{"formula": "rhombohedral Al6MoO12", "sg": "R-3", "xc": "MACE-MPA-0+D3(BJ) (machine-learned potential)", "elastic constant C44 [GPa]": 132.8, "Poisson's ratio (Hill average)": 0.293, "longitudinal speed of sound in a polycrystal [km/s]": 9.198, "transverse speed of sound in a polycrystal [km/s]": 4.976, "elastic Debye temperature [K]": 790.6}
{"formula": "monoclinic Bi3SbV4O16", "sg": "P2", "case": "-0.8% biaxial strain in the (100) plane", "xc": "revM06", "calculated smallest direct gap [eV]": 4.846}